Computed values

Crystal & Symmetry & Case & Theory & Remark & E_form [eV per atom] & lab value \\
\hline
Ba2Sr2Hg3Ga & Pm & 2 + 2 superlattice & r²SCAN+D3(BJ)-ATM & - & -0.52 & - \\
Fe2Co2PtNi & P6mm & 1 + 1 superlattice & r²SCAN-L & doubtful: it includes the strain energy of another functional's geometry & 0.01 & - \\
TaMoC2 & P-6m2 & 3/3 superlattice & optB88-vdW & doubtful: it includes the strain energy of another functional's geometry & -0.29 & - \\
A15 niobium-germanium & - & - & PET-OMat-S (machine-learned potential) & - & -0.29 & - \\
cubic antiperovskite Sr3SiO & - & - & N12 & - & -1.17 & - \\
Ni2ZrTi & C2/m & 2/2 superlattice & optB88-vdW & doubtful: it includes the strain energy of another functional's geometry & -0.44 & - \\
CrRh5 & P4/mmm & - & r2SCAN meta-GGA & - & 0.01 & - \\
LaZrCo2Ge2 & P-3m1 & - & RPA@r²SCAN & - & -0.62 & - \\
CuAl5 & P4/mmm & - & DFT (PBEsol) & - & -0.06 & - \\
Sc4AuCuAgCd & R-3m & 2 + 2 superlattice & r2SCAN meta-GGA & - & -0.44 & - \\
Au2Al & Pnma & - & r²SCAN+SOC & doubtful: it includes the strain energy of another functional's geometry & -0.34 & Au2Al (γ): formation enthalpy = -104.7 kJ/mol \\
BaSr2CaIr4 & Pm & 1/1 superlattice & LAK & doubtful: it includes the strain energy of another functional's geometry & -0.43 & - \\
Rh8CuNi & P4/nmm & 2 + 2 superlattice & r2SCAN meta-GGA & - & 0.04 & - \\
W4RuRhAg2 & P4/mmm & 1/1 superlattice & PET-MAD-S 1.6 (machine-learned potential) & - & 0.51 & - \\
D022 niobium trialuminide & - & - & HSE06 hybrid DFT & - & -0.52 & - \\
Sr2Mg2BiSb & I4mm & 1 + 1 superlattice & SOGGA & - & -0.69 & - \\